PBEsol predicts that neutral interstitial O (Oᵢ) in β-MoB (Cmcm) (28-atom cell, Mo-rich) has an energy of formation of 2.99 eV.

PBE predicts that a neutral W-on-Si antisite (next to 3 Mo, 5 Si, 1 V and 1 W) in VWMoSi6 (Fmm2) (27-atom cell, from the pure elements) has an energy of formation of 2.85 eV.

r2SCAN+rVV10 predicts that a neutral Al-on-Ga antisite in GaAl4N5 (R3m) (40-atom cell, from the pure elements) (remark: doubtful: it includes the strain energy of another functional's geometry) has an energy of formation of -2.00 eV.

r2SCAN gives neutral antisite Si on the Zr sublattice (Si_Zr) in reidite (ZrSiO₄) (24-atom cell, from the pure elements) an energy of formation of 6.83 eV.

PET-OMat-S+D3(BJ) (machine-learned potential) predicts that a neutral Ba vacancy in BaZnAsF (P4/nmm) (32-atom cell, from the pure elements) has an energy of formation of 5.56 eV.

r2SCAN+rVV10 gives a neutral Pt vacancy (V_Pt) (next to 3 S and 3 Te) in Pt₂SSe₂Te (P3m1) (24-atom cell, from the pure elements) (remark: doubtful: it includes the strain energy of another functional's geometry) an energy of formation of 2.92 eV.

SevenNet-l3i5 (machine-learned potential) gives neutral antisite Zr on the Ti sublattice (Zr_Ti) in ZrTiN₂ (P4/mmm) (32-atom cell, from the pure elements) an energy of formation of -0.02 eV.

TPSS gives neutral interstitial Li (Liᵢ) in Cd₃ZnS₄ (P1) (32-atom cell, from the pure elements) (remark: doubtful: it includes the strain energy of another functional's geometry) an energy of formation of 0.39 eV.

PET-OMAD-S (machine-learned potential) gives a neutral Ta vacancy (V_Ta) (next to 6 Se) in Ta₂Se₃S (P3m1) (24-atom cell, from the pure elements) (remark: doubtful: it includes the strain energy of another functional's geometry) an energy of formation of 3.47 eV.

PET-OMat-S (machine-learned potential) gives neutral antisite As on the Sb sublattice (As_Sb) in InGaAsSb (Pmm2) (32-atom cell, from the pure elements) an energy of formation of -0.31 eV.

MACE-MPA-0 (machine-learned potential) predicts that a neutral O vacancy (V_O) in Ga₂CO (P3m1) (36-atom cell, from the pure elements) has an energy of formation of 3.60 eV.

AM05 predicts that neutral interstitial Li (Liᵢ) in Ge₁₁Si (P1) (36-atom cell, Si-rich) (remark: doubtful: it includes the strain energy of another functional's geometry) has an energy of formation of 0.17 eV.

PBE+rVV10L gives a neutral Mg vacancy (V_Mg) (next to 6 Br) in Mg₂FeClBr₅ (P3m1) (36-atom cell, from the pure elements) (remark: doubtful: it includes the strain energy of another functional's geometry) an energy of formation of 5.77 eV.

PBEsol gives neutral antisite Ag on the In sublattice (Ag_In) in L12 Ag₃In (Pm3̄m) (32-atom cell, In-rich) (remark: doubtful: it includes the strain energy of another functional's geometry) an energy of formation of -0.02 eV.

PBEsol gives neutral antisite Al on the Ga sublattice (Al_Ga) (site 3 of 4) in Ga₂AlN₃ (Cm) (24-atom cell, from the pure elements) an energy of formation of -1.79 eV.

SevenNet-0 (machine-learned potential) gives a neutral O vacancy (V_O) in ceria (CeO₂) (Fm3̄m) (24-atom cell, Ce-rich) an energy of formation of -2.19 eV.